Computed values

- gas-phase dissociative ionization e⁻ + MgCl(OEt) → Mg(OEt)⁺ + Cl + 2 e⁻: B2GP-PLYP-D3(BJ)//ωB97X-D3(BJ) (remark: not checked against measurements) thermochemical threshold energy at 0 K 12.03 eV
- gas-phase DEA reaction MoH₂Cl₃ + e⁻ → MoHCl₃⁻ + H: CCSD(T)//ωB97X-D3(BJ) (remark: not checked against measurements) thermochemical threshold energy at 0 K -0.56 eV